Simulation summary

When molybdenum(III) oxide (R-3c) is calculated with r2SCAN, the D_calc is 7.62 g/cm³, the formation energy with respect to competing phases is 27 meV per atom, the cohesive energy is 5.81 eV/atom and the N(E_F) is 0.13 per eV per atom.
When Ru2Tm3Ge3 (Cmcm) (gap: HSE06, wavelength: 365, period: 100, width: 30, height: 150) is calculated with Meep, on PBEsol, the polarization extinction ratio (PER) of the wire grid at 365 nm is 29.5 dB and the WGP transmittance at 365 nm is 65 %.
We ran r2SCAN on Ti4GeSi7 (I2_12_12_1) and found that its incompressibility is 146 GPa.
When CsAgSe2O8 (C2/m) is calculated with strained cells' levels (r2SCAN, without spin-orbit coupling), the conduction-band deformation potential is 1.4 eV.
When MgZrNi4 (F-43m) is calculated with r2SCAN, with independent particles, the k_film(193 nm) is 1.77, the film refractive index at 193 nm is 0.76 and the film thickness required to reach an optical density of 3 at 193 nm is 65 nm.
We ran r2SCAN+D4 on Bi4GeTe7 (P-3m1) and found that its net spin moment is 0.00 Bohr magnetons per atom.
When zirconium vanadate (Pa-3) is calculated with r2SCAN+U with independent particles and r2SCAN+U's gap, the Abbe number V_d is 9.0, the polarization-dependent absorption edge shift is 0.00 eV, the ε_∞ (IPA) is 4.25, the linear absorption coefficient at a wavelength of 589 nm is 0.00 per μm and the theoretical maximum solar cell efficiency for a film 30 nm thick is 1.4 %.
When AlSrGe (P-6m2) is calculated with r2SCAN, the incompressibility is 52 GPa.
When CoNd2N3 (Immm) is calculated with r2SCAN (remark: 4f moments left out), the net spin moment is 0.35 Bohr magnetons per atom.
We ran r2SCAN on the (11-1) surface plane of NdRb2As5O15 (Cc) and found that its surface energy is 0.48 J/m^2.
When PbAg2SeS2 (Cmc2_1) is calculated with r2SCAN, the EPC constant λ at a p-type doping level of 0.1 holes/atom (r2SCAN) is 0.40, the r2SCAN logarithmically averaged phonon energy ħω_log at a doping of 0.1 holes per atom is 6.1 meV, the anisotropic T_c at a doping of 0.1 holes per atom (r2SCAN) is 0.2 K and the r2SCAN-calculated critical temperature for superconductivity at a hole doping level of 0.1 per atom is 0.2 K.
When Zr2BaO5 (Pnma) is calculated with r2SCANh, the volume per atom is 15.5 A^3/atom.
When Ba2Sr2CaTi5O15 (Pm) is calculated with r2SCAN with independent particles and HSE06's gap, at 589 nm, the birefringence at 589 nm (if below the direct band gap) is 0.054 and the refractive index n at 589 nm (below the direct band gap) is 2.26.
We ran Boltzmann equation in r2SCAN+rVV10 on RbGe3As3 (Pnma) and found that its proportion of κ_L due to wave-like phonon tunnelling at 300 K (Boltzmann equation, r2SCAN) is 3.58 %, its max-to-min anisotropy ratio of the phonon thermal conductivity at 300 K from r²SCAN BTE calculations is 13.17, its lowest directional κ_L at 300 K (r2SCAN, phonon BTE) is 0.43 W/mK, its mean phonon Γ/ω at 300 K (r2SCAN BTE) is 0.95 % and its r²SCAN+rVV10 κ_l,avg at T = 300 K is 2.4 W/mK.
We ran isotropic Eliashberg theory in r2SCAN on GaMoNbC (P-3m1) and found that its T_c (isotropic Migdal–Eliashberg) is 7.0 K.
We ran Boltzmann equation in r2SCAN on K2ZnH4 (Pnma) and found that its mean phonon Γ/ω at 300 K (r2SCAN BTE) is 9.40 %.
When KPrTe4 (P4/nbm) is calculated with r2SCAN, the incompressibility is 27 GPa.
When MnMgGe2O6 (C2/c) (temperature: 300, mass of: Mn, mass: 24.3) is calculated with Boltzmann equation in the hybrid HSE06, with Mn's mass set to 24.3 (remark: without scattering by spins), the b-axis lattice thermal conductivity κ_lat at 300 K with mass substitution on one element (HSE06, phonon BTE) is 5.57 W/mK and the c-axis lattice thermal conductivity κ_l at T = 300 K from Boltzmann transport with the HSE06 hybrid functional and a modified mass for one element is 8.79 W/mK.
We ran HSE06 on Cd3ZnSe4 (P-43m) and found that its theoretical direct gap E_g^dir is 1.65 eV.
When CoMn3Si (P2_13) is calculated with PBEsol, the incompressibility is 206 GPa.
When Bi2SnZn (I-42d) is calculated with r2SCAN+rVV10, the rigidity modulus is 19 GPa and the modulus of elasticity in tension is 49 GPa.
When the (100) surface plane of Ga5As3Te3 (Cm) is calculated with r2SCAN+rVV10, the surface energy is 0.58 J/m^2.
We ran HSE06 on terbium(III) selenide (Pnma) (remark: 4f levels left out) and found that its theoretical direct gap E_g^dir is 0.96 eV and its theoretical E_gap with SO coupling is 0.89 eV.
When Ag2CdSiSe3S (Cm) is calculated with r2SCAN, the r2SCAN electronic dielectric constant is 6.81.